SrZn4O5 (C2/m, #12) | PBEsol | effective mass of electrons: 0.21 m0
UTi2O6 (C2/m), (110) surface, 3.4 Å film | HSE06 | E_vac − E_CBM: 3.26 eV
HfTi4C5 (I4/mmm, #139), (110) surface plane, t_film = 6.6 Å | r2SCAN | theoretical E_gap: 0.00 eV
CrAlF6 (R-3, #148), substitutional Pb impurity at the Al site (Pb_Al), 1 of 4 replaced | LDA | total spin magnetic moment of the cell: 11 μ_B | highest spin moment of any atom: 2.927 μ_B
Ba2IrAgC (P4/mmm, #123), neutral Ir on the Ag site (Ir_Ag), pure-element reservoirs, 30-atom supercell | HSE06 (remark: doubtful: it includes the strain energy of another functional's geometry) | energy of formation: 1.22 eV
MnPt2Cu6 (C2/m, #12), (100) surface plane, t_film = 10.5 Å | HSE06 (remark: not the ground state) | electronic density of states near the Fermi level (within about 0.2 eV): 0.270 states/eV per atom | electron spin polarization in an energy window around EF: -2.90 % | highest spin moment of any atom: 4.247 μ_B
VRh3 (P63/mmc, #194), neutral Rh on the vanadium site (Rh_V), 24-atom host supercell, V-rich regime | HSE06 (remark: doubtful: it includes the strain energy of another functional's geometry) | energy of formation: 2.85 eV
Fe3Co3Pt2Ni2 (P4mm, #99) | PBEsol | ΔHf: -0.03 eV/atom
LaPdGa (P-6m2, #187) | WC | elastic constant C33: 74.97 GPa | elastic constant C44: 25.34 GPa | VRH Poisson's ratio: 0.409
BaIrO5 (P-1, #2), (010) surface plane, t_film = 11.6 Å | r2SCAN | surface energy per unit area: 0.43 J/m^2
CaMgPt2Al (I-4m2, #119), (100) surface plane, t_film = 12.3 Å | r2SCAN+D3(BJ) | workfunction: 3.64 eV
Hf2TaSe6 (R-3), sheet, 4 layers | vdW-DF-C09 | workfunction: 5.08 eV
Fe3Ir8 (C2/m, #12), (100) surface plane, t_film = 4.1 Å | HSE06 | electronic density of states near the Fermi level (within about 0.2 eV): 0.504 states/eV per atom | electron spin polarization in an energy window around EF: -11.47 % | highest spin moment of any atom: 3.583 μ_B
LaYPd6 (P4/mmm, #123), neutral Y on the Pd site (Y_Pd) (next to 8 Pd and 4 Y), supercell of 32 atoms | LAK | electronic density of states near the Fermi level (within about 0.4 eV): 0.240 states/eV per atom
Pd2CuAs (Fm-3m, #225) | r2SCAN | lattice parameter a: 6.124 Å
Cs2SnHgBr6 (R-3, #148) | mBEEF (remark: doubtful: it includes the strain energy of another functional's geometry) | ΔHf: -1.32 eV/atom